Computed values

| crystal | space group | method | result |
|---|---|---|---|
| rhombohedral Au1 Rh1 Se2 | R-3m | r2SCAN | avg. Bader vol. (Au) 29.2 Å³; avg. Bader vol. (Rh) 15.4 Å³; avg. Bader vol. (Se) 21.6 Å³ |
| orthorhombic Fe4 O5 | Cmcm | r²SCAN+U | avg. Bader vol. (Fe) 8.4 Å³; avg. Bader vol. (O) 11.3 Å³ |
| orthorhombic Cs2 Ga1 S4 Sc1 | Fddd | r²SCAN+rVV10 | avg. Bader vol. (Cs) 40.2 Å³; avg. Bader vol. (Sc) 11.2 Å³; avg. Bader vol. (Ga) 12.6 Å³; avg. Bader vol. (S) 37.5 Å³ |
| Cr5O9 | P-1 | r²SCAN+U | avg. Bader vol. (Cr) 7.2 Å³; avg. Bader vol. (O) 11.1 Å³ |
| rhombohedral Ga5 N1 Sr6 | R-3c | r2SCAN | avg. Bader vol. (Sr) 22.2 Å³; avg. Bader vol. (Ga) 35.3 Å³; avg. Bader vol. (N) 21.6 Å³ |
| tetragonal Ga1 La1 Pt2 Si1 | P4/nmm | r2SCAN | avg. Bader vol. (La) 20.3 Å³; avg. Bader vol. (Pt) 23.6 Å³; avg. Bader vol. (Ga) 14.5 Å³; avg. Bader vol. (Si) 12.2 Å³ |
| rhombohedral Cl6 Li2 Mg1 Sn1 | R3 | r2SCAN | avg. Bader vol. (Li) 3.8 Å³; avg. Bader vol. (Mg) 5.7 Å³; avg. Bader vol. (Sn) 22.3 Å³; avg. Bader vol. (Cl) 31.3 Å³ |
| monoclinic Cu1 Fe4 Ni1 O8 | C2/m | r²SCAN+U | avg. Bader vol. (Cu) 8.7 Å³; avg. Bader vol. (Ni) 8.5 Å³; avg. Bader vol. (Fe) 8.4 Å³; avg. Bader vol. (O) 12.0 Å³ |
| tetragonal Co1 Ir4 La2 P3 | P-4m2 | r2SCAN | avg. Bader vol. (La) 18.8 Å³; avg. Bader vol. (Co) 11.3 Å³; avg. Bader vol. (Ir) 19.2 Å³; avg. Bader vol. (P) 14.7 Å³ |
| orthorhombic Au1 Ge1 Te2 | Pmm2 | r²SCAN+rVV10 | avg. Bader vol. (Au) 23.2 Å³; avg. Bader vol. (Ge) 18.9 Å³; avg. Bader vol. (Te) 27.9 Å³ |
| tetragonal Bi2 Ge2 Mg1 Pt7 | I4/mmm | r2SCAN | avg. Bader vol. (Mg) 5.0 Å³; avg. Bader vol. (Pt) 21.4 Å³; avg. Bader vol. (Ge) 16.5 Å³; avg. Bader vol. (Bi) 24.0 Å³ |
| SbSeS5 | P1 | r²SCAN+rVV10 | avg. Bader vol. (Sb) 28.4 Å³; avg. Bader vol. (Se) 27.2 Å³; avg. Bader vol. (S) 27.7 Å³ |